Computed values

Mo13V2 in P-1, (1 -2 1) face
functional: r²SCAN
workfunction: 4.54 eV

α-Si3Ta5, (2 1 1) face
functional: r²SCAN
workfunction: 4.33 eV

Al2NbTi3 in P-3m1, (11-20) face
functional: r²SCAN
workfunction: 4.50 eV

AlCo2Ge2 in P-3m1, (0001) face, non-spin-polarized
functional: r²SCAN
workfunction: 4.89 eV

Ir4Sc3Zn in P4/mmm, (1 0 4) face
functional: LDA
workfunction: 4.55 eV

FeCoSi2 in P21, (20-1) surface
functional: r²SCAN
workfunction: 4.90 eV

HoInPt in P-62m, (30-32) face
functional: r²SCAN
workfunction: 3.77 eV

NV8 in C2/m, (0 0 1) face
functional: r²SCAN
workfunction: 4.46 eV

Lu3SnC in Pm-3m, (210) surface
functional: r²SCAN+rVV10
workfunction: 3.55 eV

CaRh3 in C2/m, (0 0 1) face
functional: r²SCAN
workfunction: 2.81 eV

Zr2Fe3Si in P63/mmc, (10-12) surface
functional: r²SCAN
workfunction: 3.42 eV

CuGe3Sc3 in C2/m, (1 1 3) face
functional: r²SCAN+rVV10
workfunction: 4.24 eV

Al2Fe3V in P-3m1, (11-22) face
functional: r²SCAN
workfunction: 4.16 eV

AgCu8 in I4/mmm, (1 0 7) face
functional: r²SCAN
workfunction: 4.66 eV

FeRh4Si2 in R-3m, (01-18) face
functional: r²SCAN
workfunction: 4.73 eV

BNi3Si in C2/m, (2 0 -1) face, non-spin-polarized
functional: r²SCAN
workfunction: 4.80 eV